First-principles data

[scalar-relativistic Hartree-Fock] single gas-phase pair of neutral Cu and Pb atoms, b = 0 trajectory on the lowest electronic state found, as a function of relative translational energy (remark: not checked against measurements; lacks spin-orbit coupling, which matters here): distance of closest approach (at 1 eV) = 2.118 Å, distance of closest approach (at 3 eV) = 1.927 Å, distance of closest approach (at 10 eV) = 1.669 Å, distance of closest approach (at 30 eV) = 1.421 Å, distance of closest approach (at 100 eV) = 1.154 Å, distance of closest approach (at 300 eV) = 0.912 Å
[optB88-vdW//rev-vdW-DF2] Rh(CH3)Cl2 on the (111) surface of rhodium (remark: the same calculation in rev-vdW-DF2 missed its lab check): formation energy (against Rh(s), CH4(g), HCl(g) and H2(g)) = -0.84 eV
[optB86b-vdW on r2SCAN geometries] tetragonal Ta4N3 (space group I4/mmm, No. 139), W diffusion by exchange with a vacancy, atomically ordered alloy, impurity substituting for tantalum and paired with a vacant tantalum site (remark: not checked against measurements; a lower path may be missing; activation energies built on it missed their lab check): migration barrier (within the (001) plane) = 3.94 eV, upper bound on the migration barrier (in all three dimensions) = 5.33 eV, top of the highest hop in which the guest moves (above the lowest guest-vacancy pair) = 3.55 eV
[ωB97M-V//ωB97X-D3(BJ)] gaseous NEtMe, name: ethylmethylaminyl radical: N 2p share of the orbital emptied by vertical ionization = 74 %, H 1s share of the orbital emptied by vertical ionization = 21 %, C 2p share of the orbital emptied by vertical ionization = 4 %, root-mean-square radius of the orbital emptied by vertical ionization = 1.4 Å
[rev-vdW-DF2] cyclo-CH2CH2CH2CH2CH2 adsorbed on W(110) (remark: this method missed its lab check): adsorption energy (negative if bound) = -0.58 eV, formation energy (against CH4(g) and H2(g)) = 2.88 eV
[RPBE at r2SCAN's lattice] cubic carbon (space group Fd-3m, No. 227), substitutional Be impurity paired with a H interstitial defect (Be_C–H_i), q = -1, point group Cs: bond length H-C (at the defect) = 1.164 Å, bond length Be-H (at the defect) = 1.219 Å
[rev-vdW-DF2] SiH3 on Cl-covered, Si-terminated TiSi2(111) (C54 phase, Cl coverage 10.3 nm⁻²), periodic surface cell of 1.36 square nanometres (remark: the surface itself rearranges; the layer rearranges into a lower form than its reference; the layer has a lower arrangement that the search missed; may include a further rebuilding of the surface): net Bader charge on the adsorbate = 0.21 e, work function change on adsorption = -0.16 eV, highest harmonic wavenumber of the adsorbate = 2192 cm-1
[r2SCAN+rVV10] single Cs atom on freestanding graphene with a four-atom vacancy (one C atom and its three neighbours missing) (remark: this method missed its lab check): binding energy (at its deepest site, against the free atom, positive if bound) = 3.29 eV, energy relative to the free atom (at the transition state for passing through) = 3.30 eV, energy relative to bulk Cs (at its deepest site) = -2.51 eV, energy relative to bulk Cs (at the transition state for passing through) = 4.07 eV, energy relative to an adatom on the pristine sheet (at its deepest site) = -1.54 eV, energy relative to an adatom on the pristine sheet (at the transition state for passing through) = 5.04 eV
[DD-r2SCAN] zinc-blende SiGe (space group F-43m), C on Si's site next to a vacancy of Si, an ordered alloy, net spin 1 μB at charge +1 and 0 μB at charge 0 (remark: the same atoms are lower as another defect; the spin is unsure; may be a broken-symmetry spin state; such values missed their lab check): emission width at 0 K (electron capture at charge +1) = 0.08 eV
[rev-vdW-DF2 with HSE06 band edges] YAl3N4 (space group Cm), Si on Y's site, an ordered alloy, with the pure elements as reservoirs (remark: not checked against measurements): formation energy with Fermi level in mid gap = -1.51 eV, most stable charge with Fermi level in mid gap = 1 e
[optB88-vdW//rev-vdW-DF2] reaction N2H4* → 2 NH2* on Mo(110) precovered with 1.1 PhEt per nm², 1.75 nm² cell, PhEt: ethylbenzene (remark: the same calculation in rev-vdW-DF2 missed its lab check on clean surfaces' barriers; any barrier to entering the layer is left out): energy of the transition state relative to the gas-phase reactant = -1.27 eV
[r2SCAN-D4//ωB97X-D3(BJ)] gas-phase dissociative ionization e⁻ + SiMe3Br → SiMe3⁺ + Br + 2 e⁻ (remark: not checked against measurements): thermochemical threshold energy at 0 K = 10.54 eV
[r2SCAN+rVV10] free-standing (001) slab of polar orthorhombic (Pca21) ZrO2 with 6 cation layers, polar c axis, 1 O replaced by N on the positive surface and as many H⁺ adsorbed on the negative surface per 27 Å² cell (remark: not checked against measurements): effective coordination number in cation layer 1 (counted from the polarization's positive face) = 5.1, effective coordination number in cation layer 2 (counted from the polarization's positive face) = 6.7, effective coordination number in cation layer 3 (counted from the polarization's positive face) = 6.7, effective coordination number in cation layer 4 (counted from the polarization's positive face) = 6.8, effective coordination number in cation layer 5 (counted from the polarization's positive face) = 6.6, effective coordination number in cation layer 6 (counted from the polarization's positive face) = 5.7
[r2SCAN] amorphous-phase Ga2O3, Ga atom (bonded to 4 O and 1 H; to 5 O without the defect; 1.93 Å from the defect) at an O vacancy holding one H (charge +1; as H on metal; the missing O was bonded to 3 Ga; nearest metals Ga at 1.8 Å, Ga at 2.0 Å, Ga at 2.9 Å, Ga at 3.0 Å and Ga at 3.4 Å) (remark: such values missed their lab check; a learned potential made the glass): quadrupole coupling C_Q of ⁷¹Ga = 20.8 MHz, field-gradient asymmetry η = 0.87
[transition-state theory with Eckart tunneling on ωB97M-V//ωB97X-D3(BJ)] exchange reaction Ti(CH3)Cl3(g) + Si2H6(g) → TiH(CH3)Cl2(g) + SiH3SiH2Cl(g) (remark: not checked against measurements): log10 of the rate constant in cm³ molecule⁻¹ s⁻¹ (100 °C, high-pressure limit) = -30.9, log10 of the rate constant in cm³ molecule⁻¹ s⁻¹ (200 °C, high-pressure limit) = -27.4, log10 of the rate constant in cm³ molecule⁻¹ s⁻¹ (300 °C, high-pressure limit) = -25.2, log10 of the rate constant in cm³ molecule⁻¹ s⁻¹ (400 °C, high-pressure limit) = -23.6
[dielectric-dependent range-separated hybrid r2SCAN] Se adsorbed on free-standing monolayer 1T-HfSe2 (remark: one charge is never the lowest in HSE06 (negative U); such values missed their lab check): transition level above valence band (+1/0) = -0.01 eV, transition level below conduction band (+1/0) = 2.07 eV, transition level relative to the vacuum level (+1/0) = -6.51 eV, transition level above valence band (0/-1) = 2.07 eV, transition level below conduction band (0/-1) = -0.01 eV, transition level relative to the vacuum level (0/-1) = -4.42 eV
[HISS] 4H-silicon carbide (space group P63mc, No. 186), Mn on the Si site (Mn_Si), quasi-cubic Si site, spin moment 3 μB in charge state 0 and 4 μB in charge state -1 (remark: such values missed their lab check): vertical emission energy if radiative (electron capture at charge 0) = 1.70 eV, vertical photoionization energy (electron release from charge -1) = 2.41 eV, vertical emission energy if radiative (hole capture at charge -1) = 1.27 eV, vertical photoionization energy (hole release from charge 0) = 1.98 eV
[LAK on r2SCAN geometries] InGaZnO4 (R3m) with Ta on 25% of the Zn sites (3.1×10²¹ cm⁻³), crystal with Ga and Zn in separate layers, periodic array of neutral dopants, at the undoped r2SCAN lattice, site symmetry m, no spin-orbit coupling (remark: not checked against measurements; another form is close in energy, and other methods may prefer it; the valence band edge is ill-defined): mean energy of the lowest majority-spin Ta d level in the conduction band (above the valence band edge) = 3.27 eV, bottom of the lowest majority-spin Ta d level in the conduction band (above the valence band edge) = 3.09 eV, top of the lowest majority-spin Ta d level in the conduction band (above the valence band edge) = 3.42 eV, filling of the lowest majority-spin Ta d level in the conduction band = 100 %, share on Ta of the lowest majority-spin Ta d level in the conduction band = 71 %
[LAK on r2SCAN geometries] a-In-Zn-O (cation ratio In:Zn = 1:3), O atom (bonded to 1 In and 3 Zn; 3.36 Å from the defect) at an O vacancy holding two H (charge +2; as one H on metal and a hydroxyl; the missing O was bonded to 1 In and 3 Zn; nearest metals Zn at 1.9 Å, Zn at 1.9 Å, In at 2.4 Å, Zn at 2.5 Å and Zn at 3.0 Å) (remark: such values missed their lab check; a learned potential made the glass): quadrupole coupling C_Q of ¹⁷O = -1.28 MHz
[r2SCAN] hexagonal titanium diboride (space group P6/mmm, No. 191), interstitial Ni (Ni_i) diffusion (remark: not checked against measurements): migration barrier (within the (001) plane) = 0.32 eV, upper bound on the migration barrier (in all three dimensions) = 1.52 eV
[r2SCAN+rVV10] layered hexagonal (held flat) AlN with Zn on 4.17% of the cation sites and Si on 4.17% of the cation sites, stress-free, one quasi-random Al44Zn2Si2N48 cell (remark: not checked against measurements): energy relative to the wurtzite phase = 249.2 meV per formula unit
[PBEsol] Ti-site-substituted SrTiO3 in the perovskite structure (1 Hf per 4 f.u.), (110) film coherently strained to SrRuO3, space group P1, pseudocubic axes with a ≤ b (remark: the same calculation in PBEsol on the r2SCAN+rVV10 structure missed its lab check; for one orientation of the dopants): optical permittivity along a = 5.57, optical permittivity along b = 5.60, optical permittivity along c = 5.59
[LAK ΔSCF on r2SCAN geometries] amorphous-phase InGaZnO4, In atom (with a share of the trapped electrons; neighbours O at 2.12, 2.13, 2.21 and 2.27 Å; nearest metal In at 2.83 Å; 1.78 Å from the defect) at an O vacancy holding one H (charge -1; as H on metal; the missing O was bonded to 3 In and 1 Ga; nearest metals In at 1.6 Å, In at 1.8 Å, In at 2.2 Å, Zn at 3.5 Å and Ga at 3.6 Å) (remark: not checked against measurements; a learned potential made the glass; metals trap two of the electrons, and in HSE06 such forms are almost never as stable as charge +1; without the cell's charged background, about 0.2 eV higher per unit of positive charge): core-level In 3d binding-energy shift (relative to its element's mean in the defect-free film) = -0.08 eV
[optB88-vdW on rev-vdW-DF2 geometries] bare (101)-oriented anatase TiO2 substrate, ordered monolayer of the thiol C2H6S (R-SH → RS* + H*, R = ethyl, H* on a surface anion), surface density 3.45 molecules per nm², 2 in each cell (remark: not checked against measurements; protons moved, so the layer isn't quite the equation's product): reaction energy per molecule (from the uncoated surface and the gas, negative if favourable) = -1.05 eV